DFT results

1. SiOCH model surface of methylated a-SiO2 (2.8 Si-CH3/nm², 1.4 OH/nm²), reaction O-H* + GeH4 → O-GeH3* + H2, 1.45 nm² supercell, gas pressure 10 Pa: transition-state theory on rev-vdW-DF2//r2SCAN+rVV10 (remark: not checked against measurements; one patch of a glass that a learned potential made; the slab may have a lower form) log10[k_des(product) (s⁻¹)] at 250 °C 12.4